Calculated properties

KNaBeGeF6 [R3, No. 146] by PET-MAD-S 1.6+D3(BJ) (machine-learned potential) (remark: without LO-TO splitting) → maximum zone-center phonon frequency (no LO-TO splitting) 1048 cm^-1
Nb6NiGa [Pm-3, No. 200] by SevenNet-0 (machine-learned potential) (remark: without LO-TO splitting) → maximum zone-center phonon frequency (no LO-TO splitting) 202 cm^-1
Hg4SSe3 [P3m1] by Stillinger-Weber (force field) (remark: without LO-TO splitting) → maximum zone-center phonon frequency (no LO-TO splitting) 335 cm^-1
TaIrCoCu [F-43m, No. 216] by r²SCAN (remark: without LO-TO splitting) → maximum zone-center phonon frequency (no LO-TO splitting) 219 cm^-1
CdCu7O8 [P3m1, No. 156] by MACE-MPA-0 (machine-learned potential) (remark: without LO-TO splitting) → maximum zone-center phonon frequency (no LO-TO splitting) 492 cm^-1
LuAsSb [P4/nmm, No. 129] by GGA-PBEsol (remark: without LO-TO splitting) → maximum zone-center phonon frequency (no LO-TO splitting) 156 cm^-1
copper(I) phosphate [P-43m, No. 215] by GGA-PBEsol (remark: without LO-TO splitting) → maximum zone-center phonon frequency (no LO-TO splitting) 932 cm^-1
La2FeGaC [P4/mmm, No. 123] by HSE (remark: doubtful; without LO-TO splitting) → maximum zone-center phonon frequency (no LO-TO splitting) 601 cm^-1
LiScTiCoCu2Al3 [Pm, No. 6] by PET-OMat-S (machine-learned potential) (remark: without LO-TO splitting) → maximum zone-center phonon frequency (no LO-TO splitting) 388 cm^-1
Bi3RuAl2O9 [P-3m1, No. 164] by GGA-PBEsol (remark: without LO-TO splitting) → maximum zone-center phonon frequency (no LO-TO splitting) 769 cm^-1
Ba2ZnSeO6 [R-3m, No. 166] by PET-MAD-S 1.6 (machine-learned potential) (remark: without LO-TO splitting) → maximum zone-center phonon frequency (no LO-TO splitting) 675 cm^-1
BaTeCl6 [C2, No. 5] by GGA-PBEsol (remark: without LO-TO splitting) → maximum zone-center phonon frequency (no LO-TO splitting) 298 cm^-1
oxammite (C2H10N2O5), at a pressure of 2 GPa by rVV10 (remark: without LO-TO splitting) → maximum zone-center phonon frequency (no LO-TO splitting) 3206 cm^-1
Hf2W [C2/m, No. 12] by PET-OMat-S (machine-learned potential) (remark: without LO-TO splitting) → maximum zone-center phonon frequency (no LO-TO splitting) 164 cm^-1
ordered Zn0.75Hg0.25S0.75Se0.25 [Amm2, No. 38] by PET-OMat-S (machine-learned potential) (remark: without LO-TO splitting) → maximum zone-center phonon frequency (no LO-TO splitting) 304 cm^-1
Y2PtZn [P4/mmm, No. 123] by GGA-PBEsol (remark: without LO-TO splitting) → maximum zone-center phonon frequency (no LO-TO splitting) 189 cm^-1